Calculated properties

[RPBE on r2SCAN geometries] ruthenium aluminide (space group Pm-3m), yttrium diffusing by the vacancy mechanism, on Al's site, paired with a vacancy of Al (remark: not checked against measurements; a structure wasn't relaxed in its final electronic state; an upper bound; activation energies built on it missed their lab check): barrier to long-range 3D migration = 3.24 eV, E_saddle,max (solute hops) − E_min (solute–vacancy pair) = 2.33 eV
[DFT-PBEsol] diffusion of the interstitial F in bulk CsCl-type IrAl (remark: not checked against measurements): migration energy = 0.39 eV
[RPBE on r2SCAN geometries] Ti2AlN (space group P6_3/mmc), magnesium diffusing by the vacancy mechanism, on Al's site, paired with a vacancy of Al (remark: not checked against measurements; activation energies built on it missed their lab check): migration barrier within the (001) plane = 0.73 eV, E_saddle,max (solute hops) − E_min (solute–vacancy pair) = 0.68 eV
[DFT-r2SCAN] diffusion of the pair of substitutional P and a vacancy on Si sites in bulk fluorite CoSi2 (remark: not checked against measurements): migration energy = 2.00 eV
[optB86b-vdW on r2SCAN geometries] ZrSi2 (space group Cmcm), Co migration by the interstitial mechanism, axes c < a < b (remark: not checked against measurements): energy barrier for migration parallel to [001] = 3.60 eV, upper bound on Em for in-plane migration in (010) = 3.64 eV, upper bound on the barrier to 3D long-range migration, Em = 4.68 eV, dissolution energy of Co at the rate-limiting saddle point (reference: bulk cobalt) = 2.31 eV
[PBEsol on r2SCAN geometries] hafnium nitride (space group Fm-3m), bismuth diffusing by the vacancy mechanism, on Hf's site, paired with a vacancy of Hf (remark: not checked against measurements; activation energies built on it missed their lab check): barrier to long-range 3D migration = 4.83 eV, E_saddle,max (solute hops) − E_min (solute–vacancy pair) = 2.11 eV
[DFT-r2SCAN] diffusion of the Si self-interstitial along the coincidence interface of B20 CoSi(001) with Ti(0001), matched at 6:15 surface cells, rotated by 0°, Ti strained by 3.4% and -0.5% (remark: this method missed its lab check; an idealized interface; metastable, as the host can rebuild around the defect; the host has moments that may be an artifact; not relaxed in its magnetic state; r2SCAN probably overstates its magnetism; the interface was relaxed in a higher electronic state): barrier height for diffusive migration along [010] = 3.20 eV
[DFT-r2SCAN] ScAl (space group Pm-3m), gold diffusing by the vacancy mechanism, on Al's site, paired with a vacancy of Al (remark: not checked against measurements; the whole cell distorts, so it may depend on the cell's size; an upper bound; activation energies built on it missed their lab check): barrier to long-range 3D migration = 2.77 eV, E_saddle,max (solute hops) − E_min (solute–vacancy pair) = 1.86 eV
[RPBE] the W adatom on Si/W-terminated C11b WSi2(110), ideal cut (remark: the same calculation in r2SCAN missed its lab check on pure metals' adatoms; its lowest form is W on Si's site plus Si adatom; this ideal face wouldn't be stable in equilibrium): Em∥, migration barrier in the [-110] direction = 2.13 eV, energy barrier for migration parallel to [-110] from the lowest metastable minimum on the path = 0.36 eV, migration barrier across [-110] = 2.09 eV, migration energy barrier Em across [-110] with respect to the path's lowest metastable configuration = 0.32 eV
[DFT-PBEsol] wurtzite BeO (space group P63mc), Sb migration by the interstitial mechanism, path: the lowest for long-range travel within one plane, charge -1 (remark: not checked against measurements): migration barrier = 1.23 eV
[PBEsol on r2SCAN geometries] niobium nitride (space group P-6m2), indium diffusing by the vacancy mechanism, on Nb's site, paired with a vacancy of Nb (remark: not checked against measurements; activation energies built on it missed their lab check): migration barrier within the (001) plane = 3.13 eV, upper bound on the barrier to 3D long-range migration, Em = 3.40 eV, E_saddle,max (solute hops) − E_min (solute–vacancy pair) = 1.40 eV
[RPBE on r2SCAN geometries] ditungsten carbide (space group P-31m), interstitial tin diffusion (remark: not checked against measurements; a lower, disordered structure isn't counted): migration barrier within the (001) plane = 0.79 eV, barrier to long-range 3D migration = 2.24 eV, dissolution energy of Sn at the rate-limiting saddle point (reference: bulk tin) = 8.99 eV
[DFT-r2SCAN] diffusion of the pair of substitutional S and a vacancy on Ni sites in bulk MnP-type NiSi (remark: not checked against measurements): migration energy = 2.14 eV
[DFT-r2SCAN] rhodium aluminide (space group Pm-3m), niobium diffusing by the vacancy mechanism, on Al's site, paired with a vacancy of Al (remark: not checked against measurements; activation energies built on it missed their lab check): barrier to long-range 3D migration = 3.05 eV, E_saddle,max (solute hops) − E_min (solute–vacancy pair) = 3.05 eV
[RPBE+D4] diffusion of the interstitial O in bulk Al3Sc (remark: the same calculation in r2SCAN missed its lab check): migration energy = 0.43 eV
[RPBE on r2SCAN geometries] tantalum (space group Im-3m), interstitial chromium diffusion (remark: not checked against measurements; activation energies built on it missed their lab check): barrier to long-range 3D migration = 0.30 eV